a-HfO2 with an OH site density of 6.7 sites/nm², reaction O-H* + InCp → O-In* + CpH (InCp = (cyclopentadienyl)indium) at a full inhibitor layer of (dimethylamino)trimethylsilane (bound by SiMe3(NMe2) + H* → SiC3H9* + C2H7N; 2.5 per nm²), 1.19 nm² supercell, gas pressure 10 Pa; transition-state theory on ωB97M-V//r2SCAN+rVV10 (remark: not checked against measurements; one patch of a glass that a learned potential made; with estimated vibrations); log10(r_net / s⁻¹) per site at 150 °C, competing reactions neglected: -6.7; log10(r_net / s⁻¹) per site at 250 °C, competing reactions neglected: -5.4; log10(r_net / s⁻¹) per site at 350 °C, competing reactions neglected: -4.4